LAK gives arsenic incorporated on the oxygen sublattice (next to 1 Al and 2 Nb) in AlNbO<sub>4</sub> (space group Cmmm) (1 out of 16) a total spin moment per cell of 1 μ_B and a maximum local spin moment of 0.414 μ_B.
CHGNet 0.3.0 (machine-learned potential) gives PrAg2Si2(100) (space group No. 139) (4.2 Å film) a surface energy σ of 0.68 J m⁻².
PBE0@PBE gives a (110) thin film of ordered Mg<sub>0.5</sub>Zn<sub>0.5</sub>O (slab thickness ca. 8 Å, Miller indices {100} referred to the underlying cubic lattice) a calculated direct gap E<sub>g</sub>,dir of 5.000 eV.
r2SCAN gives carbon incorporated on the nitrogen sublattice in GeSi<sub>2</sub>N<sub>4</sub> (space group I4<sub>1</sub>/amd) (1 out of 16) a unit-cell parameter a of 5.592 angstrom, a c lattice constant of 7.935 angstrom, an average distance from the dopant site to its 4 nearest neighbors of 1.917 angstrom and a ΔV/V (per-atom volumes) of 1.117 %.
PBEsol predicts that B20 NiSi(0 0 1) surface (thickness t = 4.5 Å) has a surface energy σ of 1.18 J m⁻².
SCAN gives SiGe (space group Ama2) (remark: doubtful: it includes the strain energy of another functional's geometry) a formation energy per atom of 0.02 eV atom⁻¹.
PBEsol gives a (11-20) thin film of HfB<sub>2</sub> (ca. 8 Å thick, outermost hafnium exchanged for magnesium) an average distance from each atom to its closest neighbor of 1.952 angstrom, an out-of-plane distance between the outermost atoms of 6.472 angstrom and a d<sub>NN</sub> between a substituted site and the rest of the film of 2.552 angstrom.
PBE+D3(BJ) predicts that YScCl2 (space group P2/m) has a formation energy per atom of -1.55 eV atom⁻¹.
r2SCAN predicts that WSnS4 (space group Imma) has a N(E) within ~0.4 eV of E<sub>F</sub> of 0.353 states/eV per atom.
PBE predicts that Hf<sub>2</sub>S<sub>3</sub>O (space group P2<sub>1</sub>) has a mean atomic volume of 19.2 Å^3/atom.
PBEsol gives ordered ReSi<sub>0.5</sub>Ge<sub>0.5</sub>(1 0 0) surface (space group P2<sub>1</sub>) (thickness t = 4.8 Å) a work function Φ of 4.81 eV.
PBEsol predicts that YSc<sub>4</sub>N<sub>5</sub>(1 0 0) surface (space group C2/m) (thickness t = 13.9 Å) has a surface energy σ of 3.07 J m⁻².